First-principles data

compound & space group & system & method & result \\
\hline
Sn2Co4CuMn & P4/mmm, no. 123 & 2/2 superlattice & DFT (PBEsol) & enthalpy of formation 0.0 eV per atom \\
MgSnN2 (magnesium tin nitride) & Cm, no. 8 & - & DFT (PBEsol) & average volume per atom 14 A^3/atom \\